Calculated properties

S₂Ta in R3̄m, #166, two-dimensional structure, 2 layers / vdW-DF2 / density of states within about 0.2 eV of the Fermi level: 0.518 states/eV per atom
Ag₂Mg, (001) thin film, about 10 Å thick ({0001} on the underlying hexagonal axes), with Al for the outermost Ag / PBEsol / density of states within about 0.2 eV of the Fermi level: 0.294 states/eV per atom